{"formula": "Cd2TeS", "sg": "I-42d", "xc": "DFT (r2SCAN)", "modulus of rigidity [GPa]": 16, "elastic modulus (E) [GPa]": 42}
{"formula": "Li2PdH3", "sg": "Immm", "xc": "DFT (r2SCAN)", "modulus of rigidity [GPa]": 31, "elastic modulus (E) [GPa]": 79}
{"formula": "Mn2NiGa2B2", "sg": "P2/m", "xc": "DFT (r2SCAN)", "modulus of rigidity [GPa]": 83, "elastic modulus (E) [GPa]": 210}
{"formula": "monazite NdVO4", "xc": "DFT (r2SCAN)", "modulus of rigidity [GPa]": 47, "elastic modulus (E) [GPa]": 123}
{"formula": "SrCaTa3NbSi8O28", "sg": "P1", "xc": "DFT (r2SCAN)", "modulus of rigidity [GPa]": 52, "elastic modulus (E) [GPa]": 129}
{"formula": "tetragonal TlInSe2", "sg": "I4/mcm", "xc": "DFT (r2SCAN)", "modulus of rigidity [GPa]": 14, "elastic modulus (E) [GPa]": 36}
{"formula": "WSbOF9", "sg": "P4/n", "xc": "r2SCAN+rVV10", "modulus of rigidity [GPa]": 21, "elastic modulus (E) [GPa]": 51}
{"formula": "half-Heusler ScNiBi", "sg": "F-43m", "xc": "DFT (r2SCAN)", "modulus of rigidity [GPa]": 61, "elastic modulus (E) [GPa]": 152}
{"formula": "Zn2FeWO6", "sg": "P1", "xc": "r2SCAN+U", "modulus of rigidity [GPa]": 60, "elastic modulus (E) [GPa]": 159}
{"formula": "AlWO4", "sg": "Cmmm", "xc": "r2SCAN+U", "modulus of rigidity [GPa]": 153, "elastic modulus (E) [GPa]": 382}
{"formula": "Sc2GaAl", "sg": "Fm-3m", "xc": "r2SCAN+rVV10", "modulus of rigidity [GPa]": 42, "elastic modulus (E) [GPa]": 107}
{"formula": "B6As2P", "sg": "Fddd", "xc": "r2SCAN+rVV10", "modulus of rigidity [GPa]": 59, "elastic modulus (E) [GPa]": 138}
{"formula": "LaMo5ReSe2S6", "sg": "P1", "xc": "DFT (r2SCAN)", "modulus of rigidity [GPa]": 45.9, "elastic modulus (E) [GPa]": 115}
{"formula": "ScTaCN", "sg": "P4/nmm", "xc": "DFT (r2SCAN)", "modulus of rigidity [GPa]": 208, "elastic modulus (E) [GPa]": 496}
{"formula": "CuTeCl5", "sg": "P4/n", "xc": "r2SCAN+U+rVV10", "modulus of rigidity [GPa]": 7, "elastic modulus (E) [GPa]": 19}
{"formula": "Sc4CO3", "sg": "Pm-3m", "xc": "DFT (r2SCAN)", "modulus of rigidity [GPa]": 140, "elastic modulus (E) [GPa]": 337}